## O substituting for N at the Σ13 (510)[001] symmetric tilt grain boundary in rock-salt TiN, one solute atom per 0.91 nm²
RPBE results
remark: not checked against measurements
free-surface minus interface segregation energy per solute atom (Rice-Wang, negative = embrittling), with the solute at its as-cleaved surface site: 0.11 eV

## V-segregated Mo(001)/TiN(001) coincidence interface, one solute atom per 0.79 nm², matched at 8:9 surface cells, rotated by 45°, TiN strained by -0.7% and -0.7%
RPBE results
remark: the same calculation in r2SCAN missed its lab check; an idealized interface, with no sites tried inside the TiN
Rice-Wang strengthening energy per solute atom (positive = strengthening, negative = embrittling), solute remaining on the Mo surface: 0.13 eV

## tungsten on Mo sites in the tetragonal MoSi2(110) / Ti-terminated TiN(111) coincidence interface, one solute atom per 0.71 nm², matched at 4:9 surface cells, rotated by 0.1°, TiN strained by 0.9% and 0.6%
r2SCAN results
remark: this method missed its lab check; an idealized interface, with no sites tried inside the TiN; the conductor would break within itself first
Rice-Wang change in cleavage work per impurity atom (negative when embrittling), impurity left on the TiN side of the cleaved interface: 4.15 eV
ΔW_sep/A, solute on the TiN fracture surface: 0.94 J/m²

## Ga at the coincidence-site-lattice (CSL) interface of Cu(111) and trigonal Ta2N(0001) with Ta termination, one solute atom per 0.72 nm², matched at 13:9 surface cells, rotated by 13.9°, Ta2N strained by -1.2% and -1.2%
PBEsol results
remark: the same calculation in r2SCAN missed its lab check; an idealized interface, with no sites tried inside the Ta2N; the conductor would break within itself first
Rice-Wang strengthening energy per solute atom (positive = strengthening, negative = embrittling), solute remaining on the Cu surface: -0.32 eV

## interfacial P in the Mo(110)/N-TaN(0001) coincidence interface (N-terminated TaN, WC structure type), one solute atom per 1.05 nm², matched at 15:14 surface cells, rotated by 0.4°, TaN strained by 1.4% and -0.7%
r2SCAN results
remark: this method missed its lab check; an idealized interface, with no sites tried inside the TaN; the fracture surfaces are metastable
Rice-Wang strengthening energy per solute atom (positive = strengthening, negative = embrittling), solute remaining on the Mo surface: -1.91 eV
change in ideal work of separation per area, solute remaining on the Mo surface: -0.29 J/m²

## interfacial N in the Ir(111)/Si3N4(0001) coincidence interface (beta polymorph of Si3N4), one solute atom per 1.60 nm², matched at 25:3 surface cells, rotated by 30°, Si3N4 strained by 3.2% and 3.2%
r2SCAN results
remark: this method missed its lab check; an idealized interface, with no sites tried inside the Si3N4; may include a gain of the host's own; the fracture surfaces are metastable; includes a transfer of charge that parted faces wouldn't have
Rice-Wang change in cleavage work per impurity atom (negative when embrittling), impurity left on the Si3N4 side of the cleaved interface: 0.90 eV
ΔW_sep/A, solute on the Si3N4 fracture surface: 0.09 J/m²

## Ru substituting for Sc at the coincidence interface of Al3Sc(111) with Ru(0001), one solute atom per 0.87 nm², matched at 3:13 surface cells, rotated by 16.1°, Ru strained by 2.7% and 2.7%
r2SCAN results
remark: this method missed its lab check; an idealized interface, with no sites tried inside the Ru; the conductor would break within itself first
Rice-Wang strengthening energy per solute atom (positive = strengthening, negative = embrittling), solute remaining on the Ru surface: 3.62 eV
change in ideal work of separation per area, solute remaining on the Ru surface: 0.67 J/m²

## H at the coincidence interface of Mo(110) with β-Si3N4(0001), one solute atom per 1.05 nm², matched at 15:2 surface cells, rotated by 19.5°, Si3N4 strained by 3.6% and 1.5%
RPBE results
remark: the same calculation in r2SCAN missed its lab check; an idealized interface, with no sites tried inside the Si3N4; the fracture surfaces are metastable; the parted face has a broken bond, near which the guest sits; includes a transfer of charge that parted faces wouldn't have
Rice-Wang change in cleavage work per impurity atom (negative when embrittling), impurity left on the Si3N4 side of the cleaved interface: -1.21 eV

## As substituting for Si at the coincidence interface of tetragonal MoSi2(110) with Ru(0001), one solute atom per 1.24 nm², matched at 7:19 surface cells, rotated by 4.2°, Ru strained by 1.6% and 1.3%
r2SCAN results
remark: this method missed its lab check; an idealized interface, with no sites tried inside the Ru; the conductor would break within itself first
Rice-Wang change in cleavage work per impurity atom (negative when embrittling), impurity left on the MoSi2 side of the cleaved interface: -0.43 eV
ΔW_sep/A, solute on the MoSi2 fracture surface: -0.06 J/m²

## P substituting for Si at the coincidence interface of tetragonal MoSi2(110) with Ti(0001), one solute atom per 0.71 nm², matched at 4:9 surface cells, rotated by 0.1°, Ti strained by 2.8% and 2.5%
RPBE results
remark: the same calculation in r2SCAN missed its lab check; an idealized interface, with no sites tried inside the Ti; a lower structure may exist; a lower, rearranged form isn't counted; the conductor would break within itself first
Rice-Wang strengthening energy per solute atom (positive = strengthening, negative = embrittling), solute remaining on the Ti surface: -0.52 eV

## grain-boundary Ga in fcc Cu (Σ17 symmetric tilt, (410) plane, [001] axis), one solute atom per 0.79 nm²
RPBE results
remark: only its sign in r2SCAN was checked against measurements
Rice-Wang embrittlement energy per solute atom, signed negative for embrittlers and positive for cohesion enhancers, solute at its lowest-energy site on either fracture surface: -0.23 eV

## Si at a Σ17(530)[001] STGB of bcc W, one solute atom per 0.88 nm²
RPBE results
remark: only its sign in r2SCAN was checked against measurements
Rice-Wang embrittlement energy per solute atom, signed negative for embrittlers and positive for cohesion enhancers, solute at its lowest-energy site on either fracture surface: -1.56 eV

## titanium segregated at the Rh(111)∥TiN(001) coincidence interface, one solute atom per 1.00 nm², matched at 16:11 surface cells, rotated by 4.3°, TiN strained by 2.4% and -0.8%
RPBE results
remark: the same calculation in r2SCAN missed its lab check; an idealized interface, with no sites tried inside the TiN
Rice-Wang change in cleavage work per impurity atom (negative when embrittling), impurity left on the TiN side of the cleaved interface: 4.49 eV

## Cu-site Mg at the symmetric tilt grain boundary with (112) boundary plane and [1-10] tilt axis in θ-CuAl2, one solute atom per 0.83 nm²
RPBE results
remark: not checked against measurements; the fracture surfaces are metastable
Rice-Wang embrittlement energy per solute atom, signed negative for embrittlers and positive for cohesion enhancers, solute at its lowest-energy site on either fracture surface: -0.47 eV

## interfacial Ru in the Ir(111)/Ta-TaN(0001) coincidence interface (Ta-terminated TaN, WC structure type), one solute atom per 1.02 nm², matched at 16:13 surface cells, rotated by 13.9°, TaN strained by 2.7% and 2.7%
PBEsol results
remark: the same calculation in r2SCAN missed its lab check; an idealized interface, with no sites tried inside the TaN; the conductor would break within itself first
Rice-Wang strengthening energy per solute atom (positive = strengthening, negative = embrittling), solute remaining on the Ir surface: -0.12 eV

## Co at the Mo(110)/Ru(0001) coincidence interface, one solute atom per 1.05 nm², matched at 15:16 surface cells, rotated by 24.7°, Ru strained by 3% and 0.9%
RPBE results
remark: the same calculation in r2SCAN missed its lab check; an idealized interface, with no sites tried inside the Ru
Rice-Wang strengthening energy per solute atom (positive = strengthening, negative = embrittling), solute remaining on the Mo surface: -0.04 eV